DFT results

Task: estimate the r2SCAN (VASP) result for interstitial He at the coherent twin boundary on (111) in Si (Fd-3m) (charge 0, relative to its lowest site in the bulk) (remark: not checked against measurements).
Answer: site energy (0.0 Å from the fault's middle, beside 6 Si) -0.347 eV and site energy (2.8 Å from the fault's middle, beside 4 Si) 0.011 eV

Q: What does CCSD(T)//ωB97X-D3(BJ) give for the dissociation of gaseous MoF2(NH2) into MoF2 and NH2 (remark: not checked against measurements)?
A: The bond dissociation energy at 0 K is 3.77 eV.

Q: What does HSE06 on r2SCAN geometries give for a Ga atom (neighbours O at 1.89, 1.91, 2.02, 2.03, 2.10 and 2.23 Å; nearest metal Ga at 2.99 Å; 2.65 Å from the defect) at interstitial H (charge +1; as a hydroxyl; nearest metals Ga at 2.5 Å, Ga at 2.6 Å, Ga at 2.6 Å, In at 2.8 Å and In at 2.9 Å) in amorphous In-Ga-O with In:Ga = 2:1 (remark: such values missed their lab check; a learned potential made the glass)?
A: The quadrupole coupling C_Q of ⁷¹Ga is -26.1 MHz and the field-gradient asymmetry η is 0.75.

Q: What does r2SCAN+rVV10 give for a 5-layer stack of BN in Ab Bc Cb Ba Ab stacking (site letters run upward through the stack, cations lowercase and anions uppercase)?
A: The lattice constant (fixed at the lone layer's) is 2.498 Å.

Task: estimate the transition-state theory on r2SCAN-D4//PBE0-D3(BJ) result for the gas-phase reaction SiH2Me2 + H2O → SiHMe2(OH) + H2 (remark: not checked against measurements; the barrier from the reactants' complex may be much higher).
Answer: log10 of the rate per molecule in s⁻¹ under 100 Pa of the co-reactant (200 °C) -12.0, log10 of the rate per molecule in s⁻¹ under 100 Pa of the co-reactant (300 °C) -9.4 and log10 of the rate per molecule in s⁻¹ under 100 Pa of the co-reactant (400 °C) -7.5

Q: What does r2SCAN+rVV10 give for a wurtzite-structured GaN(0001) thin film with molybdenum-terminated MoN(0001) top and bottom electrodes shorted together (8 cation planes thick, NiAs-type MoN strained to fit the film, single domain, planes counted from the interface that the polarization points away from) (remark: not checked against measurements; an interface reacted)?
A: The mean cation Bader charge in cation plane 7 is 1.28 e and the mean cation Bader charge in cation plane 8 is 0.63 e.

Q: What does RPBE//rev-vdW-DF2 give for the reaction Ni(Me-amd)2* → Ni(Me-amd)* + Me-amd* on Si-terminated NiSi2(111) (Me-amd: N,N'-dimethylacetamidinate) (remark: this method puts whole depositions too far uphill)?
A: The reaction energy (each species adsorbed separately) is -1.32 eV.

Task: estimate the PBEsol ΔSCF on r2SCAN+rVV10 geometries result for a surface Mo atom (bonded to 2 O and 10 Mo, and to N of the adsorbate; 1.0 Å below the adsorbate-free surface's top heavy atom) beside reacted Hf(NMe2)4 (split into C6H18HfN3 (on Mo and O) and C2H6N (on Mo)) on p(2×1)-O/Mo(110) (0.5 ML, threefold hollow) (θ = 0.89 nm⁻²) (remark: its lab check passed, but had no case like this; other products may be lower).
Answer: core-level Mo 3d5/2 binding energy (from the Fermi level, calibrated to one measured line) 228.35 eV and core-level Mo 3d5/2 binding-energy shift (relative to the substrate's own line) 0.46 eV

Task: estimate the RPBE ΔSCF on r2SCAN+rVV10 geometries result for a surface Si atom (bonded to 4 Ni and Si, and to C of the adsorbate; 0.2 Å above the adsorbate-free surface's top heavy atom; one of 2 alike) beside reacted InMe3 (split into CH3In (on Ni and Si) and 2 × CH3 (on Si)) on bare NiSi(010), in the setting Pnma, whose b is the shortest axis (coverage 0.89 per nm²) (remark: its lab check passed, but had no case like this; the thin slab distorts; the surface is metastable, as it has a lower form; other products may be lower).
Answer: core-level Si 2p3/2 binding energy (from the Fermi level, calibrated to one measured line) 99.30 eV and core-level Si 2p3/2 binding-energy shift (relative to the substrate's own line) -0.38 eV

Task: estimate the r2SCAN with semicore states result for an O atom (bonded to 3 In and 1 Ga at 1.97 to 2.60 Å) in non-crystalline In–Ga–Zn oxide with [In]:[Ga]:[Zn] = 2:1:2 (pristine structure from quench run 3) (remark: such values missed their lab check; a learned potential made the glass).
Answer: quadrupole coupling C_Q of ¹⁷O 3.78 MHz

Task: estimate the r2SCAN-D4/SMD//B3LYP-D4 result for the wet-etch reaction in which aqueous F⁻ breaks the Si-Si bond of silicon modeled as a Si(SiH3)3-SiH3 cluster (with 3 extra water molecules treated explicitly, 1 mol L⁻¹ etchant, direct pathway involving no adduct) (remark: this method missed its lab check).
Answer: Gibbs energy barrier at 25 °C (largest rise from the reactants or any minimum reached first) 133.1 kJ/mol and log10 of the Eyring rate per bond in s⁻¹ (25 °C, 1 mol/L of etchant) -10.5

Q: What does RPBE on rescaled r2SCAN geometries give for cleavage along a (111) plane doped with Ge at Cu sites in Cu (Fm-3m) (Ge coverage 4.52 atoms nm⁻² or 1 per 4 primitive 1×1 cells, no net cell charge, cleavage through a 2.06 Å interlayer gap) (remark: the same calculation in r2SCAN missed its lab check)?
A: The change in the relaxed work of separation per Ge atom (its segregation energy from the crystal to the new surface, negative if it embrittles) is -0.67 eV and the relative change in the relaxed work of separation (from the pure crystal's) is -20.6 %.

Q: What does r2SCAN+rVV10 give for the reaction [C2H5O]* + Mo(CO)6 → [C2H5O]Mo(CO)5* + CO at a full inhibitor layer of ethanol (bound by EtOH + OH* → C2H5O* + H2O; 5.4 per nm²) on OH-terminated amorphous Al2O3 (7.2 OH nm⁻²) (slab cell with a surface area of 1.11 nm²) (remark: one patch of a glass that a learned potential made; the slab has a lower form)?
A: The Bader charge of the reacting O atom at the transition state is -1.35 e, the Bader charge of the reacting Mo atom at the transition state is 1.42 e and the Bader charge of the reacting C atom at the transition state is 1.21 e.

Q: What does RPBE//rev-vdW-DF2 give for the reaction CH3C(C)CH* → CH3CC* + CH* on Al-terminated RuAl(100) (remark: not checked against measurements)?
A: The reaction energy (each species adsorbed separately) is 0.93 eV.

Q: What does LC-ωPBE-D3(BJ)/SMD//B3LYP-D4 give for the aqueous cleavage of the B-N bond of B(OH)2-NHBH2 (a cluster model of boron nitride) by water (helped by H3PO4) (3 further explicit waters, etchant at 1 mol/L, associative path) (remark: this method missed its lab check; in ωB97M-V/SMD it lies below a neighboring minimum, so is no barrier from that side)?
A: The Gibbs energy of the third transition state relative to the separated reactants (B-N breaks, 25 °C) is 54.8 kJ/mol.

Task: estimate the r2SCAN ΔSCF result for gallium at the aluminum position in wurtzite AlN (charge 0, atom: N with 3 Al at 1.88 to 1.89 Å and 1 Ga at 1.94 Å, 1.9 Å from the defect) (remark: such values missed their lab check).
Answer: core-level N 1s binding-energy shift (relative to the perfect crystal) 0.05 eV, initial-state part of the N 1s shift (relative to the perfect crystal) 0.18 eV and final-state (screening) part of the N 1s shift (relative to the perfect crystal) -0.13 eV

Task: estimate the HSE06 on r2SCAN+rVV10 geometries result for polar orthorhombic (Pca21) Hf0.5Zr0.5O2 with Si on 6.25% of the cation sites ((111) film at -2% biaxial strain, one quasi-random Hf15Zr15Si2O64 cell, uniform polarization reversal through the tetragonal structure) (remark: the tetragonal structure is distorted).
Answer: calculated band gap (at the transition state) 5.6 eV

Task: estimate the r2SCAN+rVV10 result for P42/nmc HfO2 containing 12.5 cation% Y, 6.25 cation% Ti and compensating vacancies on 3.12% of O sites (zero stress, one Hf26Y4Ti2O62 special quasirandom structure (SQS)) (remark: the tetragonal cell is distorted, and is tetragonal only on average).
Answer: mean Bader charge of Y 2.26 e, mean Bader charge of Hf 2.73 e, mean Bader charge of Ti 2.34 e and mean Bader charge of O -1.37 e

Q: What does PBEsol on r2SCAN+rVV10 geometries give for an MFM capacitor at 0 V (ferroelectric: Pca21 Hf0.5Zr0.5O2 (001), both electrodes: Si-terminated CoSi2 (001)) (cation-ordered alloy, 16 cation planes thick, fluorite-structured CoSi2 coherently strained to the film, sharp interfaces, no domain walls, polarization with respect to cubic fluorite) (remark: the same calculation in HSE06 missed its lab check; the electrode is strained by up to 5.1%)?
A: The electron barrier (interface that the polarization points away from) is 1.29 eV, the electron barrier (interface that the polarization points toward) is 1.27 eV, the hole barrier (interface that the polarization points away from) is 2.73 eV and the hole barrier (interface that the polarization points toward) is 2.74 eV.

Q: What does ωB97M-V//r2SCAN+rVV10 give for MoOCl4 on amorphous HfO2 with 6.7 OH/nm² (coverage 0.84 per nm², reacted: split into MoOCl3 (on O) and Cl (on Hf), 1 Mo-Cl bond opened) (remark: not checked against measurements; one small patch, and a learned potential made the glass; other products may be lower)?
A: The reactive adsorption energy from the gas (negative if exothermic) is -2.30 eV.

Task: estimate the PW6B95-D3(BJ)//ωB97X-D3(BJ) result for the gas-phase protolysis RhCl(CO)2 + (CH3)2NNH2 → Rh(CH3N(CH3)NH)(CO)2 + HCl (remark: the same calculation in ωB97M-V missed its lab check on activation energies; the saddle lies below the separated products).
Answer: activation enthalpy at 298 K (from separated reactants, singlet path) -45.0 kJ/mol

Q: What does PBEsol (partly with r2SCAN force constants) + T-matrix and Boltzmann transport give for oxygen at the nitrogen position in β-Si3N4 (N 2c site on the threefold axis, -1 charge state, free-carrier scattering neglected, defect concentration 1 × 10²⁰ cm⁻³, directionally averaged) (remark: the same calculation in r2SCAN missed its lab check on dopants that give free carriers; the defect's scattering is probably a little low; this method makes the pure crystal's conductivity far too high)?
A: The added thermal resistivity at 300 K is 4.7 m K/kW.

Task: estimate the DD-RSH-CAM result for silicon at the fluorine position in α-AlF3 (R-3c) (remark: the host's gap may be too wide).
Answer: transition level above valence band (+1/0) 10.45 eV, transition level below conduction band (+1/0) 5.07 eV, transition level above valence band (0/-1) 11.65 eV and transition level below conduction band (0/-1) 3.87 eV

Q: What does rev-vdW-DF2 give for an ordered monolayer of the thiol C12H23F3S (R-SH → RS* + ½ H2, R = 12,12,12-trifluorododecyl) on pristine W(110) (molecular coverage 4.72 nm⁻², 1 per periodic cell) (remark: this kind of calculation missed its lab check; such changes were mostly too negative)?
A: The change in work function on coating is -0.80 eV.